Computed values

Crystal & Space group & System & Method & Remark & Result \\
\hline
Al1 Cu3 & Imm2, #44 & - & SOGGA & - & V/N 12.0 Å3/atom \\
Sc2RhPd & P4/mmm & - & DFT (LDA) & - & V/N 16.3 Å3/atom \\
Hf5 Hg1 & P4/mmm, #123 & - & DFT-PBEsol & - & enthalpy of formation -0.07 eV per atom \\
ordered ScZr$_{0.5}$Ti$_{0.5}$In & P$\bar{3}$m1, #164 & - & optB86b-vdW & - & magnetic moment per atom 0.41 μ_B/atom \\
Ag1 Cu2 Ta1 & P$\bar{6}$m2, #187 & - & EAM (force field) & - & min. optical phonon freq. at Γ (imag. as negative) 41.97 1/cm \\
TaO & R-3m & at 8 GPa & HISS & without LO-TO splitting & ω$_{max}$(Γ) 447 1/cm \\
Cl6 Sn1 Zr1 & R$\bar{3}$, #148 & -0.8% uniaxial strain along [0001] & hybrid DFT (HSE06) & without LO-TO splitting & ω$_{max}$(Γ) 327 1/cm \\
Rb2SnHg2Te4 & C2/m & - & MS0 & doubtful: the gap is so narrow that the bands may be inverted & CBM effective mass 0.30 m_e \\
C54 titanium digermanide & - & -1.5% uniaxial strain along [001] & DFT (r2SCAN) & - & distance from Ti to its farthest first-shell neighbor 2.928 angstrom; mean transverse normal strain 0.365 % \\
Al7P2As2Sb3 & I-4m2 & - & DFT-PBEsol & - & B$_0$ 66 GPa \\
Cu2 In1 & Cmcm, #63 & +0.5% biaxial strain in the (001) plane & CHGNet 0.3.0 (machine-learned potential) & - & strain-induced change in total energy 0.168 meV atom⁻¹; ⟨σ$_∥$⟩ (tension positive) 0.306 GPa \\
B2 P1 Sb1 & R3m, #160 & +4.5% biaxial strain in the (0001) plane, other dimensions held & DFT-PBEsol & - & strain-induced change in total energy 54.97 meV atom⁻¹; ⟨σ$_∥$⟩ (tension positive) 12.12 GPa \\